Relaxed structures from a DFT study of H2O adsorbed on Ni-terminated δ-Ni2Si(100) (axes b < a < c) precovered with 15.3 Si per nm²

They can include metastable forms and reference structures, such as a clean host or a free molecule. Learned potentials proposed many of the starting structures, and made any amorphous part.

A slab (H2Ni48OSi40), relaxed in rev-vdW-DF2 with the first 32 atoms held:
91
Lattice="10.2355 0 0 -0.551 10.2207 0 0 0 25" pbc="T T F"
Ni 0.311 1.679 6
Ni 7.85 4.234 6
Ni 5.154 6.789 6
Ni 2.457 9.344 6
Ni 4.737 0.949 6.646
Ni 2.041 3.504 6.646
Ni 9.58 6.059 6.646
Ni 6.883 8.614 6.646
Si 9.008 0.055 6.872
Si 6.311 2.61 6.872
Si 3.615 5.165 6.872
Si 0.918 7.72 6.872
Si 2.542 1.332 7.232
Si -0.155 3.887 7.232
Si 7.384 6.443 7.232
Si 4.687 8.998 7.232
Ni 8.507 2.226 7.459
Ni 5.81 4.782 7.459
Ni 3.114 7.337 7.459
Ni 0.417 9.892 7.459
Ni 6.777 0.401 8.104
Ni 4.081 2.956 8.104
Ni 1.384 5.511 8.104
Ni 8.923 8.067 8.104
Ni 0.762 2.154 8.508
Ni 8.3 4.709 8.508
Ni 5.604 7.264 8.508
Ni 2.907 9.819 8.508
Ni 9.268 0.329 9.154
Ni 6.571 2.884 9.154
Ni 3.874 5.439 9.154
Ni 1.178 7.994 9.154
Si 5.004 1.229 9.321
Si 2.302 3.786 9.286
Si 9.849 6.341 9.318
Si 7.152 8.891 9.296
Si 8.78 2.483 9.724
Si 6.052 5.068 9.725
Si 3.369 7.627 9.692
Si 0.688 10.16 9.696
Ni 2.801 1.602 9.905
Ni 0.112 4.169 9.902
Ni 7.652 6.723 9.897
Ni 4.947 9.271 9.905
Ni 7.262 0.857 10.624
Ni 4.514 3.463 10.621
Ni 1.89 6.066 10.687
Ni 9.438 8.596 10.683
Ni 7.809 4.187 10.991
Ni 0.237 1.522 11.137
Ni 4.999 6.713 11.136
Ni 2.3 9.186 11.202
Ni 1.982 3.482 11.538
Ni 4.661 0.869 11.604
Ni 9.519 5.979 11.566
Ni 6.875 8.549 11.561
Si 6.212 2.505 11.904
Si 2.447 1.308 12.124
Si 10.009 3.793 12.129
Si 3.528 5.087 12.075
Si 7.314 6.356 12.12
Si 0.809 7.607 12.101
Si 4.657 8.899 12.12
Si 8.381 10.188 12.085
Ni 8.398 2.26 12.5
Ni 5.856 4.679 12.491
Ni 3.142 7.291 12.887
Ni 0.358 9.942 12.871
Ni 6.72 0.263 13.107
Ni 3.939 2.916 13.101
Ni 1.232 5.38 13.091
Ni 8.843 7.858 13.117
Si 2.48 9.4 13.618
Si 5.114 6.541 13.802
Si 0.049 1.605 13.863
Si 4.645 0.877 14.143
Si 1.787 3.299 14.142
Si 6.709 8.364 14.1
Si 7.527 3.893 14.168
Si 9.235 5.671 14.216
Si 0.161 8.63 14.731
Si 8.074 1.634 14.785
Si 5.239 4.339 14.764
Si 1.914 7.02 14.79
Si 3.704 2.656 15.516
Si 5.922 10.216 15.503
Si 0.914 5.038 15.569
Si 8.456 7.579 15.575
H 3.825 8.312 16.171
O 3.145 7.627 16.397
H 3.643 6.845 16.716

A slab (H2Ni48OSi40), relaxed in rev-vdW-DF2 with the first 32 atoms held:
91
Lattice="10.2355 0 0 -0.551 10.2207 0 0 0 25" pbc="T T F"
Ni 0.311 1.679 6
Ni 7.85 4.234 6
Ni 5.154 6.789 6
Ni 2.457 9.344 6
Ni 4.737 0.949 6.646
Ni 2.041 3.504 6.646
Ni 9.58 6.059 6.646
Ni 6.883 8.614 6.646
Si 9.008 0.055 6.872
Si 6.311 2.61 6.872
Si 3.615 5.165 6.872
Si 0.918 7.72 6.872
Si 2.542 1.332 7.232
Si -0.155 3.887 7.232
Si 7.384 6.443 7.232
Si 4.687 8.998 7.232
Ni 8.507 2.226 7.459
Ni 5.81 4.782 7.459
Ni 3.114 7.337 7.459
Ni 0.417 9.892 7.459
Ni 6.777 0.401 8.104
Ni 4.081 2.956 8.104
Ni 1.384 5.511 8.104
Ni 8.923 8.067 8.104
Ni 0.762 2.154 8.508
Ni 8.3 4.709 8.508
Ni 5.604 7.264 8.508
Ni 2.907 9.819 8.508
Ni 9.268 0.329 9.154
Ni 6.571 2.884 9.154
Ni 3.874 5.439 9.154
Ni 1.178 7.994 9.154
Si 5.004 1.228 9.32
Si 2.302 3.786 9.285
Si 9.85 6.342 9.321
Si 7.152 8.89 9.296
Si 8.78 2.484 9.723
Si 6.051 5.068 9.727
Si 3.369 7.627 9.691
Si 0.688 10.16 9.697
Ni 2.8 1.602 9.902
Ni 0.113 4.17 9.902
Ni 7.652 6.723 9.899
Ni 4.947 9.271 9.906
Ni 7.261 0.858 10.623
Ni 4.512 3.46 10.618
Ni 1.891 6.069 10.69
Ni 9.44 8.593 10.682
Ni 7.813 4.188 10.989
Ni 0.237 1.527 11.134
Ni 4.997 6.717 11.139
Ni 2.301 9.182 11.202
Ni 1.982 3.486 11.538
Ni 4.66 0.868 11.602
Ni 9.518 5.98 11.572
Ni 6.876 8.551 11.56
Si 6.212 2.505 11.903
Si 2.447 1.312 12.121
Si 10.01 3.794 12.129
Si 3.531 5.089 12.075
Si 7.311 6.358 12.121
Si 0.809 7.606 12.107
Si 4.659 8.9 12.122
Si 8.381 10.19 12.08
Ni 8.398 2.26 12.501
Ni 5.855 4.679 12.478
Ni 3.15 7.293 12.898
Ni 0.358 9.946 12.861
Ni 6.72 0.265 13.108
Ni 3.939 2.916 13.098
Ni 1.235 5.379 13.095
Ni 8.838 7.865 13.117
Si 2.481 9.405 13.611
Si 5.112 6.535 13.822
Si 0.052 1.605 13.861
Si 4.644 0.88 14.141
Si 1.79 3.301 14.147
Si 6.705 8.362 14.102
Si 7.529 3.89 14.162
Si 9.232 5.672 14.21
Si 0.163 8.635 14.721
Si 8.077 1.634 14.786
Si 5.244 4.336 14.756
Si 1.916 7.018 14.785
Si 3.711 2.661 15.515
Si 5.922 10.216 15.501
Si 0.907 5.043 15.571
Si 8.458 7.582 15.572
H 3.833 8.397 16.18
O 3.22 7.641 16.365
H 2.76 7.833 17.206

A slab (H2Ni48OSi40), relaxed in rev-vdW-DF2 with the first 32 atoms held:
91
Lattice="10.2355 0 0 -0.551 10.2207 0 0 0 25" pbc="T T F"
Ni 0.311 1.679 6
Ni 7.85 4.234 6
Ni 5.154 6.789 6
Ni 2.457 9.344 6
Ni 4.737 0.949 6.646
Ni 2.041 3.504 6.646
Ni 9.58 6.059 6.646
Ni 6.883 8.614 6.646
Si 9.008 0.055 6.872
Si 6.311 2.61 6.872
Si 3.615 5.165 6.872
Si 0.918 7.72 6.872
Si 2.542 1.332 7.232
Si -0.155 3.887 7.232
Si 7.384 6.443 7.232
Si 4.687 8.998 7.232
Ni 8.507 2.226 7.459
Ni 5.81 4.782 7.459
Ni 3.114 7.337 7.459
Ni 0.417 9.892 7.459
Ni 6.777 0.401 8.104
Ni 4.081 2.956 8.104
Ni 1.384 5.511 8.104
Ni 8.923 8.067 8.104
Ni 0.762 2.154 8.508
Ni 8.3 4.709 8.508
Ni 5.604 7.264 8.508
Ni 2.907 9.819 8.508
Ni 9.268 0.329 9.154
Ni 6.571 2.884 9.154
Ni 3.874 5.439 9.154
Ni 1.178 7.994 9.154
Si 5.002 1.227 9.308
Si 2.301 3.787 9.281
Si 9.852 6.347 9.338
Si 7.151 8.89 9.284
Si 8.781 2.483 9.724
Si 6.05 5.069 9.729
Si 3.361 7.626 9.699
Si 0.691 10.154 9.7
Ni 2.796 1.6 9.897
Ni 0.11 4.174 9.896
Ni 7.655 6.724 9.897
Ni 4.944 9.268 9.899
Ni 7.257 0.861 10.617
Ni 4.507 3.452 10.607
Ni 1.873 6.077 10.694
Ni 9.461 8.582 10.693
Ni 7.809 4.187 10.993
Ni 0.237 1.513 11.14
Ni 4.988 6.715 11.142
Ni 2.286 9.163 11.236
Ni 1.98 3.472 11.528
Ni 6.857 8.557 11.535
Ni 4.66 0.864 11.577
Ni 9.502 5.978 11.601
Si 6.205 2.5 11.907
Si 2.449 1.287 12.116
Si 10.006 3.778 12.111
Si 3.522 5.076 12.071
Si 7.281 6.364 12.112
Si 4.649 8.907 12.118
Si 8.376 10.181 12.072
Si 0.795 7.588 12.179
Ni 8.396 2.253 12.489
Ni 5.832 4.677 12.46
Ni 3.159 7.286 12.873
Ni 0.362 9.931 12.867
Ni 6.714 0.265 13.094
Ni 3.943 2.881 13.076
Ni 1.228 5.339 13.096
Ni 8.763 7.903 13.1
Si 2.483 9.373 13.684
Si 0.061 1.6 13.848
Si 5.088 6.525 13.846
Si 1.816 3.279 14.13
Si 7.523 3.868 14.135
Si 6.667 8.367 14.123
Si 4.654 0.867 14.16
Si 9.212 5.665 14.159
Si 1.844 6.971 14.701
Si 0.14 8.606 14.699
Si 8.086 1.619 14.766
Si 5.248 4.325 14.757
Si 6.486 0.006 15.517
Si 3.725 2.663 15.514
Si 8.457 7.556 15.547
Si 0.884 4.999 15.564
H 6.906 6.021 17.028
O 6.23 5.354 17.269
H 6.723 4.669 17.753

A slab (H2Ni48OSi40), relaxed in rev-vdW-DF2 with the first 32 atoms held:
91
Lattice="10.2355 0 0 -0.551 10.2207 0 0 0 25" pbc="T T F"
Ni 0.311 1.679 6
Ni 7.85 4.234 6
Ni 5.154 6.789 6
Ni 2.457 9.344 6
Ni 4.737 0.949 6.646
Ni 2.041 3.504 6.646
Ni 9.58 6.059 6.646
Ni 6.883 8.614 6.646
Si 9.008 0.055 6.872
Si 6.311 2.61 6.872
Si 3.615 5.165 6.872
Si 0.918 7.72 6.872
Si 2.542 1.332 7.232
Si -0.155 3.887 7.232
Si 7.384 6.443 7.232
Si 4.687 8.998 7.232
Ni 8.507 2.226 7.459
Ni 5.81 4.782 7.459
Ni 3.114 7.337 7.459
Ni 0.417 9.892 7.459
Ni 6.777 0.401 8.104
Ni 4.081 2.956 8.104
Ni 1.384 5.511 8.104
Ni 8.923 8.067 8.104
Ni 0.762 2.154 8.508
Ni 8.3 4.709 8.508
Ni 5.604 7.264 8.508
Ni 2.907 9.819 8.508
Ni 9.268 0.329 9.154
Ni 6.571 2.884 9.154
Ni 3.874 5.439 9.154
Ni 1.178 7.994 9.154
Si 5.004 1.229 9.322
Si 2.302 3.786 9.286
Si 9.849 6.341 9.318
Si 7.152 8.891 9.296
Si 8.78 2.483 9.724
Si 6.052 5.068 9.725
Si 3.369 7.627 9.692
Si 0.688 10.16 9.696
Ni 2.801 1.602 9.904
Ni 0.113 4.169 9.902
Ni 7.652 6.723 9.898
Ni 4.947 9.271 9.905
Ni 7.262 0.858 10.624
Ni 4.514 3.463 10.621
Ni 1.891 6.066 10.687
Ni 9.438 8.596 10.682
Ni 7.809 4.187 10.991
Ni 0.236 1.523 11.137
Ni 4.999 6.713 11.136
Ni 2.3 9.187 11.202
Ni 1.982 3.483 11.538
Ni 4.661 0.869 11.604
Ni 9.519 5.978 11.566
Ni 6.875 8.549 11.56
Si 6.212 2.505 11.905
Si 2.447 1.309 12.123
Si 10.009 3.793 12.129
Si 3.529 5.088 12.075
Si 7.314 6.356 12.12
Si 0.809 7.607 12.1
Si 4.657 8.899 12.12
Si 8.381 10.188 12.084
Ni 8.398 2.26 12.5
Ni 5.857 4.679 12.492
Ni 3.143 7.292 12.887
Ni 0.358 9.943 12.87
Ni 6.72 0.264 13.107
Ni 3.939 2.916 13.101
Ni 1.232 5.381 13.091
Ni 8.842 7.859 13.116
Si 2.48 9.4 13.617
Si 5.113 6.54 13.803
Si 0.05 1.606 13.861
Si 4.644 0.877 14.143
Si 1.788 3.301 14.143
Si 6.708 8.364 14.099
Si 7.527 3.892 14.171
Si 9.234 5.67 14.215
Si 0.161 8.631 14.73
Si 8.074 1.632 14.784
Si 5.239 4.339 14.764
Si 1.915 7.022 14.789
Si 3.704 2.655 15.516
Si 5.92 10.215 15.503
Si 0.915 5.04 15.568
Si 8.456 7.579 15.574
H 3.821 8.323 16.169
O 3.141 7.639 16.396
H 3.635 6.859 16.727
